{"formula": "Co at the Σ9 (111)/(-1-15)[1-10] asymmetric tilt grain boundary in fcc Cu", "case": "substituting for Cu 3.2 Å from the boundary plane, one solute atom per 1.00 nm²", "xc": "r2SCAN meta-GGA", "remark": "this method missed its lab check", "segregation energy from a substitutional site in bulk Cu (negative if bound) [eV]": 0.01}